DFT results

optB88-vdW//rev-vdW-DF2 predicts that the reaction Pt(CH2CHCH2)* + O* → Pt* + CH2CH(CH2)O* on Pt(111) (remark: the same calculation in rev-vdW-DF2 missed its lab check; the saddle has no imaginary mode on a rigid slab; the saddle is only one stage's, and another may be higher; the barrier may be too low, as DFT didn't follow the whole path; DFT didn't follow the whole path) has a transition-state energy relative to the separately adsorbed reactants of 2.21 eV.
r2SCAN+rVV10//rev-vdW-DF2 gives the reaction Sc(MeCp)* + H* → Sc* + MeCpH* on Sc/Si-terminated ScSi(010) (axes c < a < b) (MeCpH: 1-methylcyclopentadiene) (remark: the same calculation in rev-vdW-DF2 missed its lab check; the saddle is only one stage's, and another may be higher; a lower path, on which other bonds change too, may exist; DFT didn't follow the whole path) a transition-state energy relative to the separately adsorbed reactants of 2.79 eV.
rev-vdW-DF2 gives the reaction Ru(C2H5)Cp(CO)2* + O* → Ru(CH3CH)Cp(CO)2* + OH* on Ru(0001) precovered with 7.5 O per nm² (A = 1.59 nm²) (remark: this method missed its lab check on clean surfaces' barriers; an adsorbed state may be short-lived) a transition-state energy relative to the separately adsorbed reactants of 1.52 eV.
rev-vdW-DF2 predicts that the reaction TiCpCl3* + SiH3* → TiCpCl2* + SiH3Cl* on Si/Ti-terminated Ti5Si3(0001) (remark: this method missed its lab check; the program warned about an electronic state) has a transition-state energy relative to the separately adsorbed reactants of 2.14 eV.
optB88-vdW//rev-vdW-DF2 predicts that the reaction of 1,5-COD* with O* forming cyclo[CCH<sub>2</sub>CH<sub>2</sub>CHCHCH<sub>2</sub>CH<sub>2</sub>CH]* and OH* at Ir(100) (cod: 1,5-cyclooctadiene) (remark: the same calculation in rev-vdW-DF2 missed its lab check) has a transition-state energy relative to the separately adsorbed reactants of 0.81 eV.
optB88-vdW//rev-vdW-DF2 gives the AlCl3* + CuI* → AlCl3I* + Cu* reaction on the θ phase of CuAl2, (101) surface, Al/Cu-terminated (remark: the same calculation in rev-vdW-DF2 missed its lab check; only an estimate, as no saddle converged; further bonds break past the saddle) a transition-state energy relative to the separately adsorbed reactants of 0.74 eV.
rev-vdW-DF2 predicts that the AlH(CH<sub>3</sub>)<sub>2</sub>* + CuI* → AlH(CH<sub>3</sub>)<sub>2</sub>I* + Cu* reaction on η2-phase CuAl(001) (Al/Cu-terminated, b < c < a) (remark: this method missed its lab check) has a transition-state energy relative to the separately adsorbed reactants of 1.08 eV.
RPBE//rev-vdW-DF2 gives SiCl* + H* → HCl* + Si* on Rh(211) (remark: a lower path, on which other bonds change too, may exist; the path's real top is probably higher; probably too high; only an estimate, as no saddle converged; a reactant or product has no intact minimum) a transition-state energy relative to the separately adsorbed reactants of 2.46 eV.
RPBE//rev-vdW-DF2 gives the reaction Si2H6* + Cl* → SiH3SiH2* + HCl* on Si-terminated PtSi(011) (axes b < a < c) precovered with 6.3 Cl per nm² (A = 1.58 nm²) (remark: the layer rearranges into a higher form than its reference, and a lower one may exist; the barrier may be too high, as the path starts above the reactants' lowest state; the surface itself rearranges) a transition-state energy relative to the separately adsorbed reactants of 2.17 eV.
RPBE//rev-vdW-DF2 gives the reaction MoH2(EtCp)2* + O* → MoH2(cyclo[C(CH2CH2)CHCHCHCH])(EtCp)* + OH* on Mo(110) precovered with 9.1 O per nm² (1.75 nm² cell) (remark: an adsorbate's ring lies on the surface, and has nearly left its metal) a transition-state energy relative to the separately adsorbed reactants of 3.02 eV.
RPBE//rev-vdW-DF2 predicts that the reaction ZrHBr3* + H* → ZrBr3* + H2* on Al-terminated D023-ZrAl3(110) (remark: only an estimate, as no saddle converged) has a transition-state energy relative to the separately adsorbed reactants of 1.43 eV.
r2SCAN+rVV10//rev-vdW-DF2 predicts that the surface step CH<sub>3</sub>NCH* + O* → CH<sub>3</sub>NC* + OH* on the (111) face of nickel (remark: the same calculation in rev-vdW-DF2 missed its lab check) has a transition-state energy relative to the separately adsorbed reactants of 1.34 eV.
optB88-vdW//rev-vdW-DF2 gives the reaction Ni(tmeda)Cl2* + Al(N(CH3)2)2* → Ni(tmeda)Cl* + Al(N(CH3)2)2Cl* on Al-terminated Ni2Al3(10-11) (tmeda: tetramethylethylenediamine) (remark: the same calculation in rev-vdW-DF2 missed its lab check) a transition-state energy relative to the separately adsorbed reactants of 0.43 eV.
optB88-vdW//rev-vdW-DF2 predicts that MoF<sub>5</sub>* + SiH<sub>3</sub>* -> MoF<sub>4</sub>* + SiH<sub>3</sub>F* on Si-terminated Mo<sub>5</sub>Si<sub>3</sub> (110) (remark: the same calculation in rev-vdW-DF2 missed its lab check) has a transition-state energy relative to the separately adsorbed reactants of 1.82 eV.
optB88-vdW//rev-vdW-DF2 gives the surface step WO(OH)Cl<sub>2</sub>* + H* → WOCl<sub>2</sub>* + H<sub>2</sub>O* on the (110) face of tungsten (remark: the same calculation in rev-vdW-DF2 missed its lab check; the path's real top is probably higher; only an estimate, as no saddle converged; further bonds break past the saddle) a transition-state energy relative to the separately adsorbed reactants of 1.25 eV.
r2SCAN+rVV10//rev-vdW-DF2 gives the conversion of adsorbed RuCl2(CO)3 and adsorbed AlCl3 into adsorbed RuCl(CO)3 and adsorbed AlCl4 on Al/Ru-terminated RuAl(110) (remark: the same calculation in rev-vdW-DF2 missed its lab check; a much lower path may exist; the slab's lower magnetic state isn't used) a transition-state energy relative to the separately adsorbed reactants of 2.01 eV.
r2SCAN+rVV10//rev-vdW-DF2 gives the reaction SiH4* + F* → SiH3* + HF* on Ru/Si-terminated CsCl-type RuSi(110) precovered with 12.3 F per nm² (A = 0.97 nm²) (remark: the same calculation in rev-vdW-DF2 missed its lab check on clean surfaces' barriers; the surface itself rearranges; the layer rearranges into a lower form than its reference; an adsorbed state may be short-lived; only a state on top of the layer, and a chemisorbed one may have been missed; it may split as it lands; the layer has a lower arrangement that the search missed; may include a further rebuilding of the surface) a transition-state energy relative to the separately adsorbed reactants of 1.15 eV.
r2SCAN+rVV10//rev-vdW-DF2 predicts that the reaction MoI<sub>4</sub>* + Si* -> MoI<sub>3</sub>* + SiI* on silicon-terminated Mo<sub>3</sub>Si(110) precovered with 8.9 Si/nm² (A = 1.35 nm²) (remark: the same calculation in rev-vdW-DF2 missed its lab check on clean surfaces' barriers) has a transition-state energy relative to the separately adsorbed reactants of 0.73 eV.
optB88-vdW//rev-vdW-DF2 gives the reaction TiCpCl3* + Si* → TiCpCl2* + SiCl* on Si/Ti-terminated C54-TiSi2(131) (axes a < b < c) (remark: the same calculation in rev-vdW-DF2 missed its lab check; the barrier may be too low, as DFT didn't follow the whole path) a transition-state energy relative to the separately adsorbed reactants of 0.65 eV.
optB88-vdW//rev-vdW-DF2 predicts that the reaction Ni(tmeda)Cl2* + AlH3* → Ni(tmeda)Cl* + AlH3Cl* on Al-terminated NiAl(100) (tmeda: tetramethylethylenediamine) (remark: the same calculation in rev-vdW-DF2 missed its lab check) has a transition-state energy relative to the separately adsorbed reactants of 0.52 eV.
r2SCAN+rVV10//rev-vdW-DF2 predicts that the reaction Mo((CH3)3CNH)((CH3)3CN)N* + H* → Mo((CH3)3CN)N* + (CH3)3CNH2* on Mo/N-terminated β-Mo2N(001) (remark: the same calculation in rev-vdW-DF2 missed its lab check; the barrier may be far too high, as the path may not begin at the reactant's lowest pose; only an estimate, as no saddle converged) has a transition-state energy relative to the separately adsorbed reactants of 2.05 eV.
optB88-vdW//rev-vdW-DF2 predicts that the reaction Cu(P(CH3)3)(Cp)* + H* → Cu(P(CH3)3)* + CpH* on Cu(111) (remark: the same calculation in rev-vdW-DF2 missed its lab check; only an estimate, as no saddle converged) has a transition-state energy relative to the separately adsorbed reactants of 0.73 eV.
r2SCAN+rVV10//rev-vdW-DF2 gives CoH(ad) + H(ad) → Co(ad) + H<sub>2</sub>(ad) on Co(0001) (remark: the same calculation in rev-vdW-DF2 missed its lab check; the saddle is only one stage's, and another may be higher; DFT didn't follow the whole path) a transition-state energy relative to the separately adsorbed reactants of 1.14 eV.
RPBE//rev-vdW-DF2 gives Ta(CH<sub>3</sub>O)<sub>5</sub>* + H* → Ta(CH<sub>3</sub>O)<sub>4</sub>* + CH<sub>3</sub>OH* on the N-terminated ε-TaN(10-11) surface (remark: the saddle is only one stage's, and another may be higher; DFT didn't follow the whole path) a transition-state energy relative to the separately adsorbed reactants of 1.73 eV.